Computed values

compound & space group & method & result \\
\hline
Hg$_4$Zn$_2$La$_3$ & #12 & DFT (PBEsol) & calculated density 10.33 g/cm³; mean nearest-neighbor separation 2.904 angstrom; unit-cell edge length a 11.05 angstrom; b-axis lattice constant 4.851 angstrom; lattice constant c 9.073 angstrom; ∠(a, c) of the conventional cell 116.9 ° \\
C12H10Br2ZnN2O4 & P-1 & HSE06+D3 & calculated density 2.246 g/cm³; mean nearest-neighbor separation 1.261 angstrom; unit-cell edge length a 3.726 angstrom; b-axis lattice constant 6.849 angstrom; lattice constant c 14.01 angstrom; avg. NN distance at the Br site (5 neighbors) 2.696 angstrom \\